Calculated properties

According to r²SCAN+rVV10, ZrO₂:Ti (Pca2₁, Ti on 6.25% of cation sites) ((001) film, -2% biaxial strain, one Zr₃₀Ti₂O₆₄ SQS) has an effective coordination number of titanium of 6.3, a d_mean(Ti), bond length of 2.019 angstrom, an effective coordination number of zirconium of 6.8, a d_mean(Zr), bond length of 2.129 angstrom, an effective coordination number of oxygen of 3.4 and a d_mean(O), bond length of 2.118 angstrom.